Crystal, Space group, Method, Result
Cs2AgAmBr6, Fm-3m, r²SCAN+rVV10, shortest Ag–Br bond length 2.80 Å; shortest Am–Br bond length 2.84 Å; shortest Cs–Br bond length 3.98 Å
Pt3Sb, Cmmm, r2SCAN meta-GGA, closest Pt–Pt contact distance 2.73 Å; shortest Pt–Sb bond length 2.73 Å
C15H13NO4, P-1, r²SCAN+rVV10, shortest H–O bond length 0.97 Å; shortest H–N bond length 1.02 Å; shortest C–H bond length 1.08 Å; shortest C–O bond length 1.25 Å; shortest C–N bond length 1.36 Å; closest C–C contact distance 1.37 Å
LaMg2, P6/mmm, r2SCAN meta-GGA, closest Mg–Mg contact distance 3.11 Å; closest La–La contact distance 3.39 Å
Sr2MnNpO6, P2_1/c, r²SCAN+U, shortest Np–O bond length 2.07 Å; shortest Mn–O bond length 2.14 Å; shortest Sr–O bond length 2.52 Å
K3PdRh3O8, R-3m, r2SCAN meta-GGA, shortest Pd–O bond length 2.05 Å; shortest Rh–O bond length 2.06 Å; shortest K–O bond length 2.65 Å
monophosphate tungsten bronze W5O11(PO4)2, P2_1/c, r²SCAN+U, shortest P–O bond length 1.53 Å; shortest W–O bond length 1.82 Å
Ta3Ir4Zn, P4/mmm, r2SCAN meta-GGA, shortest Ir–Zn bond length 2.65 Å; shortest Ta–Ir bond length 2.72 Å
LaAgHg, P-6m2, r2SCAN meta-GGA, shortest Ag–Hg bond length 2.84 Å; shortest La–Ag bond length 3.37 Å
TiTa2Mo3, P4/mmm, r2SCAN meta-GGA, shortest Ti–Mo bond length 2.76 Å; shortest Ta–Mo bond length 2.77 Å
C13H11ClN2O2, P2_1, r²SCAN+rVV10, shortest C–H bond length 1.08 Å; shortest O–N bond length 1.22 Å; shortest C–N bond length 1.33 Å; closest C–C contact distance 1.34 Å; shortest C–Cl bond length 1.76 Å
La2Pd4CuGe3, P-4m2, r2SCAN meta-GGA, shortest Pd–Ge bond length 2.47 Å; shortest Pd–Cu bond length 2.52 Å; shortest La–Cu bond length 3.26 Å